DFT results

DFT (r2SCAN) predicts that a ReO3/CdSe(0001) Schottky junction has an interface energy of 0.16 J/m². HSE06 + SOC predicts that the AlAsSb (62.5% Sb)/InAlAs (37.5% In) heterojunction (substrate: InP(001)) has an electron barrier from the first layer into the second of -0.232 eV, a hole barrier from the first layer into the second of 0.429 eV, a calculated first layer's gap of 1.414 eV and a calculated second layer's gap of 1.611 eV. HSE06 + SOC gives the GaAsSb (56.25% Sb)/InGaAs (43.75% In) heterojunction (substrate: InP(001)) an electron barrier from the first layer into the second of -0.482 eV, a hole barrier from the first layer into the second of 0.417 eV, a calculated first layer's gap of 0.693 eV and a calculated second layer's gap of 0.627 eV. r²SCAN+rVV10 with HSE06 band edges predicts that fergusonite GdNbO4(010) with an orthorhombic GeSe(001) overlayer (remark: 4f levels left out) has a valence offset (film less substrate) of 3.32 eV and a conduction offset (film less substrate) of -0.53 eV. DFT (r2SCAN) gives a Ti2Cu3/GaAs(001) Schottky junction an interface energy of -0.10 J/m². DFT (r2SCAN) gives Bi_Si at the C54-TiSi2(311)/Si(111) interface (at a coverage of 1.3 × 10¹⁴ atoms cm⁻²) (remark: the contact is strongly strained; an idealized interface; this method failed its lab check) an energy relative to the main interface site (in place of Si, in the interior of Si) of 1.07 eV, an energy relative to the main interface site (in place of Si, in the sixth atomic layer of Si) of 0.97 eV, an energy relative to the main interface site (in place of Si, in the third atomic layer of Si) of 0.19 eV, an energy relative to the main interface site (in place of Si, in the second atomic layer of Si) of 0.00 eV, an energy relative to the main interface site (in place of Si, in the first atomic layer of Si) of 0.40 eV and an energy relative to the main interface site (in place of Si, in the interior of C54-TiSi2) of 1.19 eV. r²SCAN+rVV10 gives the Ti-terminated Ti2AlN(0001)/Ba(110) interface a work of separation of 2.03 J/m², a work of adhesion (at most twice the metal's surface energy) of 0.80 J/m², a contact angle of 0 degrees and a spacing of 3.05 Å. HSE06 + SOC gives AlAs0.875P0.125/GaP0.75Sb0.25 on GaAs(110) an electron barrier from the first layer into the second of 0.246 eV, a hole barrier from the first layer into the second of -0.705 eV, a calculated first layer's gap of 1.987 eV and a calculated second layer's gap of 1.527 eV. r²SCAN+rVV10 gives a cubic ScF3(110)/chalcopyrite MgGeAs2(110) stack a work of separation of 1.05 J/m², a shortest distance across of 1.93 Å and an interface dipole of 1.73 eV. r²SCAN+rVV10 gives a fcc Pd(100)/rhombohedral Th3N4(0001) stack (remark: this method failed a lab check: work of separation) a work of separation of 2.13 J/m². r²SCAN+rVV10 gives a rhombohedral Ti2O3(01-12)/monoclinic Ta2O5(100) stack a shortest distance across of 1.98 Å and an interface dipole of -1.51 eV. r²SCAN with HSE06 band edges predicts that a Nb3Pt/c-BN(110) Schottky junction (remark: this method failed its lab check) has an electron barrier of 2.96 eV and a hole barrier of 2.82 eV. r²SCAN+rVV10 predicts that a cubic ZrRh3(100)/cubic Ag3PO4(100) stack (remark: this method failed a lab check: work of separation) has a work of separation of 2.79 J/m². HSE06 + SOC predicts that GaAs0.6875Sb0.3125/GaAs0.9375Sb0.0625 on In0.25Ga0.75As(001) has an electron barrier from the first layer into the second of -0.141 eV, a hole barrier from the first layer into the second of 0.222 eV, a calculated first layer's gap of 0.841 eV and a calculated second layer's gap of 0.922 eV. r²SCAN+rVV10 predicts that an orthorhombic Ni3B(011)/rhombohedral GeTe(11-20) stack (remark: this method failed a lab check: work of separation) has a work of separation of 2.44 J/m². r²SCAN+rVV10 gives the LaAlO3(10−10)/NiAl(110) interface a spacing of 1.74 Å.